* ordered Hf0.5Zr0.5O2 [Pc], N_O-Sc_Hf complex, polar orthorhombic phase, Hf and Zr in alternate (001) planes, charge +3, spin 1/2, on the O site with 2 Hf and 1 Zr at a mean 2.11 Å, about C1 symmetry, nucleus: Sc with 6 O at 1.96 to 2.25 Å and 1 N at 2.29 Å, part of the defect, 2.29 Å from the atom with the most spin: DD-PBE0 on HSE06 geometries (remark: not checked against measurements) quadrupole coupling eQVzz/h of ⁴⁵Sc -31.7 MHz